{"compound": "otherwise hydrogen-covered silicon (001)-(2×1) surface", "system": "reaction H2O(g) → OH* + H* (dissociative adsorption) at neighbouring atoms of two dimers in one row (bare Si and bare Si), 2.36 nm² cell", "method": "RPBE//r2SCAN+rVV10", "remark": "not checked against measurements", "reactant adsorption energy (negative if bound) [eV]": -0.42, "overall reaction energy, from the separated reactants to the product [eV]": -2.47}
{"compound": "low-cristobalite SiO2(101) with 4.9 single silanol groups per square nanometre", "system": "reaction O-Hf(MeCp)2(OMe)* + H2O → O-Hf(MeCp)(OH)(OMe)* + MeCpH (co-reactant's ligand exchange; following O-H* + Hf(MeCp)2Me(OMe) → O-Hf(MeCp)2(OMe)* + CH4; the grafted Hf is bonded to one O of the surface), 1.63 nm² cell", "method": "ωB97M-V//r2SCAN+rVV10", "remark": "not checked against measurements", "reactant adsorption energy (negative if bound) [eV]": -0.68, "ΔE_rxn from the separated reactants to the separated products [eV]": 0.47, "best-site reaction energy including product desorption, from separated reactants to separated products (best of the sites found) [eV]": 0.07, "E(adsorbed products) − E(separated reactants), before desorption [eV]": -0.21, "desorption energy of the gas-phase product [eV]": 0.68}